DFT results

Crystal, Case, Functional, Remark, "Binding energy of the Cu 2p3/2 photoemission line (zero at the Fermi level, calibrated using one measured line) [eV]", ΔBE(Cu 2p3/2) vs. the substrate peak [eV]
bare Cu(111) slab, "surface Cu atom (bonded to 9 Cu, and to Si of the adsorbate; 0.1 Å above the adsorbate-free surface's top heavy atom; one of 2 alike) beside the adsorbed product of the step SiMe3(NMe2) → SiMe3* + NMe2*, surface coverage 1.14 nm⁻²", PBEsol ΔSCF on r²SCAN+rVV10 geometries, "its lab check passed, but had no case like this; the product may have lower forms", 932.70, -0.11